Simulation summary

compound  symmetry  experiment  theory  remark  result
Chevrel-phase SnMo6S8  -  -  the RPA on formation and cohesion (on r2SCAN's orbitals)  from white Sn  RPA-calculated E_form -0.71 eV/atom
B2O3  R-3c  B2O3 (hexagonal, P3121): formation enthalpy = -1272.8 kJ/mol, or -2.6383 eV/atom (298 K); B2O3 (phase not stated): cohesive energy = 3145.7 kJ/mol (298 K, enthalpy of atomisation at 298.15 K)  the RPA on formation and cohesion (on r2SCAN's orbitals)  -  RPA-calculated E_form -2.53 eV/atom; cohesive energy in the random-phase approximation 6.25 eV/atom
SrLaIn4  P-6m2  -  the RPA on formation and cohesion (on r2SCAN's orbitals)  from fcc In  RPA-calculated E_form -0.49 eV/atom
BaAgSb  I41md  -  the RPA on formation and cohesion (on r2SCAN's orbitals)  -  RPA-calculated E_form -0.85 eV/atom; cohesive energy in the random-phase approximation 3.28 eV/atom
Cs2BaI4  I-42d  -  the RPA on formation and cohesion (on r2SCAN's orbitals)  -  RPA-calculated E_form -1.93 eV/atom
CuAuGe  Pnma  -  the RPA on formation and cohesion (on r2SCAN's orbitals)  -  RPA-calculated E_form 0.05 eV/atom; cohesive energy in the random-phase approximation 3.42 eV/atom
CaSc3O5  Cmcm  -  the RPA on formation and cohesion (on r2SCAN's orbitals)  -  RPA-calculated E_form -3.54 eV/atom; cohesive energy in the random-phase approximation 6.39 eV/atom
LaMgCu4  F-43m  -  the RPA on formation and cohesion (on r2SCAN's orbitals)  -  RPA-calculated E_form -0.11 eV/atom
TiTa2VCr5  P-3m1  -  the RPA on formation and cohesion (on r2SCAN's orbitals)  from hcp Ti  RPA-calculated E_form -0.14 eV/atom
YSc3O6  R3  -  the RPA on formation and cohesion (on r2SCAN's orbitals)  -  RPA-calculated E_form -3.84 eV/atom; cohesive energy in the random-phase approximation 6.92 eV/atom
LaY2H6  P-62m  -  the RPA on formation and cohesion (on r2SCAN's orbitals)  -  RPA-calculated E_form -0.47 eV/atom
Sr3Zr2O7  I4/mmm  -  the RPA on formation and cohesion (on r2SCAN's orbitals)  from hcp Zr  RPA-calculated E_form -3.45 eV/atom
Ta3Ru5  Cmmm  -  the RPA on formation and cohesion (on r2SCAN's orbitals)  -  RPA-calculated E_form -0.33 eV/atom; cohesive energy in the random-phase approximation 7.47 eV/atom
GeMoO4  P2/c  -  the RPA on formation and cohesion (on r2SCAN's orbitals)  -  RPA-calculated E_form -1.86 eV/atom; cohesive energy in the random-phase approximation 5.20 eV/atom
La2ScAlO6  P21/c  -  the RPA on formation and cohesion (on r2SCAN's orbitals)  -  RPA-calculated E_form -3.71 eV/atom
Sr2AsI  R-3m  -  the RPA on formation and cohesion (on r2SCAN's orbitals)  from grey As  RPA-calculated E_form -1.66 eV/atom
NbRhGe  Pnma  -  the RPA on formation and cohesion (on r2SCAN's orbitals)  -  RPA-calculated E_form -0.68 eV/atom; cohesive energy in the random-phase approximation 6.17 eV/atom
CuIrO2  R-3m  -  the RPA on formation and cohesion (on r2SCAN's orbitals)  -  RPA-calculated E_form -0.57 eV/atom; cohesive energy in the random-phase approximation 4.42 eV/atom
pilsenite (Bi4Te3)  -  -  the RPA on formation and cohesion (on r2SCAN's orbitals)  -  RPA-calculated E_form -0.17 eV/atom; cohesive energy in the random-phase approximation 2.56 eV/atom
ThCr2Si2-type BaPd2As2  -  -  the RPA on formation and cohesion (on r2SCAN's orbitals)  from grey As  RPA-calculated E_form -0.81 eV/atom
half-Heusler ScPtSb  -  -  the RPA on formation and cohesion (on r2SCAN's orbitals)  -  RPA-calculated E_form -1.24 eV/atom; cohesive energy in the random-phase approximation 5.32 eV/atom
CaCl2F8  P4/mcc  -  the RPA on formation and cohesion (on r2SCAN's orbitals)  -  RPA-calculated E_form -1.42 eV/atom; cohesive energy in the random-phase approximation 2.30 eV/atom
Zr3N  P6322  -  the RPA on formation and cohesion (on r2SCAN's orbitals)  from hcp Zr  RPA-calculated E_form -0.97 eV/atom
SrBeO2  P3121  -  the RPA on formation and cohesion (on r2SCAN's orbitals)  -  RPA-calculated E_form -3.01 eV/atom; cohesive energy in the random-phase approximation 5.42 eV/atom